Formula  Case  Functional  Remark  Electron-impact ionization rate coefficient (Maxwellian electrons, kT = 2 eV) [m³/s]  Electron-impact ionization rate coefficient (Maxwellian electrons, kT = 3 eV) [m³/s]  Electron-impact ionization rate coefficient (Maxwellian electrons, kT = 5 eV) [m³/s]  Electron-impact ionization rate coefficient (Maxwellian electrons, kT = 10 eV) [m³/s]
gaseous BH3(AsH3)  name: (arsine)trihydridoboron  binary-encounter-Bethe (BEB) theory on G0W0 levels//ωB97X-D3(BJ)  not checked against measurements  2e-16  1.9e-15  1.3e-14  6.7e-14
gaseous C(OH)2  name: dihydroxocarbon  binary-encounter-Bethe (BEB) theory on G0W0 levels//ωB97X-D3(BJ)  not checked against measurements  1.1e-16  9e-16  6e-15  3.4e-14
gaseous InPhCl2  name: dichloro(phenyl)indium  binary-encounter-Bethe (BEB) theory on G0W0 levels//ωB97X-D3(BJ)  not checked against measurements  6.3e-16  5.2e-15  3.4e-14  1.7e-13
gaseous Si(OMe)3(acac)  name: (acetylacetonato)trimethoxysilane  binary-encounter-Bethe (BEB) theory on Hartree-Fock orbitals with an ωB97M-V threshold  not checked against measurements  4.2e-16  3.7e-15  2.8e-14  1.6e-13
gaseous Se(OiPr)2  name: diisopropoxoselenium  binary-encounter-Bethe (BEB) theory on Hartree-Fock orbitals with an ωB97M-V threshold  not checked against measurements  5.5e-16  4e-15  2.6e-14  1.4e-13
gaseous Sc(SMe)3  name: tris(methanethiolato)scandium  binary-encounter-Bethe (BEB) theory on Hartree-Fock orbitals with an ωB97M-V threshold  not checked against measurements  1.3e-15  8.3e-15  4.4e-14  2e-13
gaseous YCl3(NH3)  name: amminetrichloroyttrium  binary-encounter-Bethe (BEB) theory on G0W0 levels//ωB97X-D3(BJ)  not checked against measurements  4.4e-16  4e-15  2.7e-14  1.3e-13
gaseous BMe2Ph  name: dimethyl(phenyl)borane  binary-encounter-Bethe (BEB) theory on G0W0 levels//ωB97X-D3(BJ)  not checked against measurements  6.4e-16  5e-15  3.2e-14  1.6e-13
gaseous Zn(tBu)  name: (tert-butyl)zinc  binary-encounter-Bethe (BEB) theory on G0W0 levels//ωB97X-D3(BJ)  not checked against measurements  9.1e-16  5e-15  2.5e-14  1.2e-13
gaseous InMe2(iPr-amd)  name: (N,N'-diisopropylacetamidinato)dimethylindium  binary-encounter-Bethe (BEB) theory on Hartree-Fock orbitals with an ωB97M-V threshold  not checked against measurements  1e-15  6.9e-15  4.3e-14  2.2e-13
gaseous W(PF3)  name: (trifluorophosphine)tungsten  binary-encounter-Bethe (BEB) theory on G0W0 levels//ωB97X-D3(BJ)  not checked against measurements; a ground state's spin is unsure  1.6e-15  7.6e-15  3.2e-14  1.2e-13
gaseous PtMe2(PMe3)  name: dimethyl(trimethylphosphine)platinum  binary-encounter-Bethe (BEB) theory on Hartree-Fock orbitals with an ωB97M-V threshold  not checked against measurements  1e-15  6.6e-15  3.8e-14  1.8e-13